DFT results

Within G₀W₀@r2SCAN, monoclinic lanthanum holmium sulfide (LaHo₃S₆) in P2₁/m (remark: 4f levels left out) is found to have a minimum over k of Ec(k) − Ev(k) in r2SCAN-based G0W0 of 2.33 eV and an energy of the minimum direct gap above Eg in r²SCAN-based G₀W₀ of 0.00 eV. Within G₀W₀@r2SCAN, MgS2O7 in P21/c (start: r²SCAN) is found to have a minimum over k of Ec(k) − Ev(k) in r2SCAN-based G0W0 of 10.06 eV and an energy of the minimum direct gap above Eg in r²SCAN-based G₀W₀ of 0.00 eV. Within G₀W₀@r2SCAN, cubic potassium palladium bromide (K₂PdBr₆) in Fm3̄m (start: r²SCAN) is found to have a minimum over k of Ec(k) − Ev(k) in r2SCAN-based G0W0 of 2.04 eV and an energy of the minimum direct gap above Eg in r²SCAN-based G₀W₀ of 0.02 eV. Within G₀W₀@r2SCAN, monoclinic GeSi₂O₆ in C2/c is found to have a minimum over k of Ec(k) − Ev(k) in r2SCAN-based G0W0 of 8.63 eV and an energy of the minimum direct gap above Eg in r²SCAN-based G₀W₀ of 0.05 eV. Lu4O5S in P-3m1 was studied in G₀W₀@r2SCAN, where its minimum over k of Ec(k) − Ev(k) in r2SCAN-based G0W0 equals 4.98 eV and its energy of the minimum direct gap above Eg in r²SCAN-based G₀W₀ equals 0.00 eV. Within G₀W₀@r2SCAN, tetragonal AlNaGeSe₄ in I4̄ is found to have a minimum over k of Ec(k) − Ev(k) in r2SCAN-based G0W0 of 3.57 eV and an energy of the minimum direct gap above Eg in r²SCAN-based G₀W₀ of 0.06 eV. NbLuSr₂O₆ double perovskite was studied in G₀W₀@r2SCAN, where its minimum over k of Ec(k) − Ev(k) in r2SCAN-based G0W0 equals 5.40 eV and its energy of the minimum direct gap above Eg in r²SCAN-based G₀W₀ equals 0.09 eV. Within G₀W₀@r2SCAN, cubic potassium vanadium fluoride (KVF₆) in Fm3̄m is found to have a minimum over k of Ec(k) − Ev(k) in r2SCAN-based G0W0 of 7.60 eV and an energy of the minimum direct gap above Eg in r²SCAN-based G₀W₀ of 0.00 eV. Li5SiN3 in Imm2 (start: r²SCAN) was studied in G₀W₀@r2SCAN, where its minimum over k of Ec(k) − Ev(k) in r2SCAN-based G0W0 equals 4.39 eV and its energy of the minimum direct gap above Eg in r²SCAN-based G₀W₀ equals 0.00 eV. LuTaO4 in I41/a was studied in G₀W₀@r2SCAN, where its minimum over k of Ec(k) − Ev(k) in r2SCAN-based G0W0 equals 6.75 eV and its energy of the minimum direct gap above Eg in r²SCAN-based G₀W₀ equals 0.10 eV. Rb2HgO2 in I4/mmm (start: r²SCAN) was studied in G₀W₀@r2SCAN, where its minimum over k of Ec(k) − Ev(k) in r2SCAN-based G0W0 equals 4.52 eV and its energy of the minimum direct gap above Eg in r²SCAN-based G₀W₀ equals 0.13 eV. Within G₀W₀@r2SCAN, Tl2PtF6 in P-3m1 (start: r²SCAN) is found to have a minimum over k of Ec(k) − Ev(k) in r2SCAN-based G0W0 of 5.26 eV and an energy of the minimum direct gap above Eg in r²SCAN-based G₀W₀ of 0.03 eV. trigonal cesium zirconium fluoride (Cs₂ZrF₆) in P3̄m1 was studied in G₀W₀@r2SCAN, where its minimum over k of Ec(k) − Ev(k) in r2SCAN-based G0W0 equals 11.51 eV and its energy of the minimum direct gap above Eg in r²SCAN-based G₀W₀ equals 0.00 eV. Ge2Si7Cl in R-3m (start: r²SCAN) was studied in G₀W₀@r2SCAN, where its minimum over k of Ec(k) − Ev(k) in r2SCAN-based G0W0 equals 2.12 eV and its energy of the minimum direct gap above Eg in r²SCAN-based G₀W₀ equals 0.73 eV. monoclinic LuOHCl₂ in P2₁/m (start: r²SCAN) was studied in G₀W₀@r2SCAN, where its minimum over k of Ec(k) − Ev(k) in r2SCAN-based G0W0 equals 7.76 eV and its energy of the minimum direct gap above Eg in r²SCAN-based G₀W₀ equals 0.12 eV. Within G₀W₀@r2SCAN, hexagonal lithium strontium hydride (LiSrH₃) in P6₃/mmc is found to have a minimum over k of Ec(k) − Ev(k) in r2SCAN-based G0W0 of 4.49 eV and an energy of the minimum direct gap above Eg in r²SCAN-based G₀W₀ of 0.00 eV.